compound & symmetry & system & theory & remark & result \\
\hline
3C-SiC & F-43m & beryllium incorporated on the carbon sublattice & r2SCAN with HSE06 band edges & an unsure finite-size correction; a charge may not be stable & E$_{ZPL}$ (electron capture, initial charge +3) 1.23 eV; reorganization energy for electron capture by the q = +3 defect 0.54 eV; mean phonon energy ħω for electron capture at q = +3 53 meV; lower bound on the Huang–Rhys factor S for electron capture in charge state +3 10.1; classical energy barrier to non-radiative electron capture by the defect in charge state +3 0.22 eV; emission bandwidth at 300 K for electron capture by a center of charge +3 0.45 eV \\
β-Ga2O3 & C2/m & Pt on Ga's site, on the 4i site with 6 O neighbours at a mean 2.00 Å & DD-RSH-CAM & a lower state may be missing & ZPL for capture of a valence-band hole (initial charge state 0) 4.37 eV; d$_{FC}$ (hole capture, initial charge state 0) 1.69 eV; avg. phonon energy (h⁺ capture at q = 0) 59 meV; Huang–Rhys factor (lower bound) for hole capture in the 0 charge state 28.5; classical barrier ΔE$_b$ for non-radiative hole capture in the 0 charge state 1.06 eV; emission maximum assuming radiative hole capture by a center of charge 0 2.68 eV \\
h-BN & P6$_3$/mmc & zirconium incorporated on the boron sublattice & DD-RSH-CAM & this method missed its lab check on levels & ZPL for capture of a valence-band hole (initial charge state 0) 4.41 eV; d$_{FC}$ (hole capture, initial charge state 0) 0.75 eV; avg. phonon energy (h⁺ capture at q = 0) 110 meV; Huang–Rhys factor (lower bound) for hole capture in the 0 charge state 6.8; classical barrier ΔE$_b$ for non-radiative hole capture in the 0 charge state 4.50 eV; emission maximum assuming radiative hole capture by a center of charge 0 3.67 eV \\
monoclinic HfO$_2$ & - & rhenium incorporated on the hafnium sublattice & DD-RSH-CAM & - & E$_{ZPL}$ (electron capture, initial charge +1) 3.41 eV; reorganization energy for electron capture by the q = +1 defect 1.83 eV; mean phonon energy ħω for electron capture at q = +1 64 meV; lower bound on the Huang–Rhys factor S for electron capture in charge state +1 28.5; classical energy barrier to non-radiative electron capture by the defect in charge state +1 0.34 eV; photoluminescence peak energy for radiative recombination of a conduction-band electron with the defect in charge state +1 1.58 eV \\
Y$_3$Al$_5$O$_{12}$ garnet & - & chlorine incorporated on the oxygen sublattice & HSE & a lower state may be missing; a charge may not be stable; this method missed its lab check on levels & ZPL for capture of a valence-band hole (initial charge state 0) 5.95 eV; d$_{FC}$ (hole capture, initial charge state 0) 0.95 eV; avg. phonon energy (h⁺ capture at q = 0) 62 meV; Huang–Rhys factor (lower bound) for hole capture in the 0 charge state 15.2; classical barrier ΔE$_b$ for non-radiative hole capture in the 0 charge state 6.62 eV; emission maximum assuming radiative hole capture by a center of charge 0 5.00 eV \\
ZnInGaO4 & R3m & Re on Zn's site & DD-RSH-CAM & - & E$_{ZPL}$ (electron capture, initial charge +4) 2.78 eV; reorganization energy for electron capture by the q = +4 defect 1.01 eV; mean phonon energy ħω for electron capture at q = +4 90 meV; classical energy barrier to non-radiative electron capture by the defect in charge state +4 0.77 eV; photoluminescence peak energy for radiative recombination of a conduction-band electron with the defect in charge state +4 1.77 eV; emission bandwidth at 300 K for electron capture by a center of charge +4 0.73 eV \\
molybdenite (MoS$_2$) & P6$_3$/mmc & ruthenium incorporated on the molybdenum sublattice & r2SCAN+rVV10 with HSE06 band edges & - & E$_{ZPL}$ (electron capture, initial charge +1) 0.93 eV; reorganization energy for electron capture by the q = +1 defect 0.16 eV; mean phonon energy ħω for electron capture at q = +1 23 meV; lower bound on the Huang–Rhys factor S for electron capture in charge state +1 6.7; classical energy barrier to non-radiative electron capture by the defect in charge state +1 0.96 eV; emission bandwidth at 300 K for electron capture by a center of charge +1 0.22 eV \\
C & Fd-3m & interstitial Ru & DD-RSH-CAM & a lower state may be missing; not converged with the cell's size; this method missed its lab check on levels & E$_{ZPL}$ (electron capture, initial charge +1) 3.08 eV; reorganization energy for electron capture by the q = +1 defect 0.13 eV; mean phonon energy ħω for electron capture at q = +1 105 meV; lower bound on the Huang–Rhys factor S for electron capture in charge state +1 1.2; classical energy barrier to non-radiative electron capture by the defect in charge state +1 16.68 eV; photoluminescence peak energy for radiative recombination of a conduction-band electron with the defect in charge state +1 2.95 eV \\
zinc-blende CdS & F-43m & boron incorporated on the sulfur sublattice & r2SCAN with HSE06 band edges & - & E$_{ZPL}$ (electron capture, initial charge +2) 1.09 eV; reorganization energy for electron capture by the q = +2 defect 0.98 eV; mean phonon energy ħω for electron capture at q = +2 22 meV; lower bound on the Huang–Rhys factor S for electron capture in charge state +2 45.3; classical energy barrier to non-radiative electron capture by the defect in charge state +2 0.00 eV \\
zinc-blende GeSi & - & erbium incorporated on the germanium sublattice & DD-RSH-CAM & not converged with the cell's size; a charge may not be stable; this method missed its lab check on levels & E$_{ZPL}$ (electron capture, initial charge 0) 0.77 eV; reorganization energy for electron capture by the q = 0 defect 0.26 eV; mean phonon energy ħω for electron capture at q = 0 22 meV; lower bound on the Huang–Rhys factor S for electron capture in charge state 0 11.9; classical energy barrier to non-radiative electron capture by the defect in charge state 0 0.24 eV; photoluminescence peak energy for radiative recombination of a conduction-band electron with the defect in charge state 0 0.51 eV \\
wurtzite GaN & - & copper at an interstitial site & DD-RSH-CAM & not converged with the cell's size; a lower state may be missing; this method missed its lab check on levels & E$_{ZPL}$ (electron capture, initial charge +2) 3.02 eV; reorganization energy for electron capture by the q = +2 defect 0.75 eV; mean phonon energy ħω for electron capture at q = +2 69 meV; lower bound on the Huang–Rhys factor S for electron capture in charge state +2 11.0; classical energy barrier to non-radiative electron capture by the defect in charge state +2 1.70 eV; photoluminescence peak energy for radiative recombination of a conduction-band electron with the defect in charge state +2 2.27 eV \\
α-Si$_3$N$_4$ & - & carbon incorporated on the silicon sublattice, on the 6c site with 4 N neighbours at a mean 1.74 Å & DD-RSH-CAM & - & ZPL for capture of a valence-band hole (initial charge state -1) 4.94 eV; d$_{FC}$ (hole capture, initial charge state -1) 1.21 eV; avg. phonon energy (h⁺ capture at q = -1) 86 meV; Huang–Rhys factor (lower bound) for hole capture in the -1 charge state 14.0; classical barrier ΔE$_b$ for non-radiative hole capture in the -1 charge state 2.89 eV; emission maximum assuming radiative hole capture by a center of charge -1 3.74 eV \\